compound	system	method	remark	shortest bond from adsorbate I to surface Ir [Å]	shortest bond from adsorbate I to surface Al [Å]
I adsorbed on the Al/Ir-terminated (110) surface of IrAl with 7.8 preadsorbed Cl atoms per nm²	A = 1.02 nm²	rev-vdW-DF2	the layer rearranges into a higher form than its reference, and a lower one may exist	2.80	3.07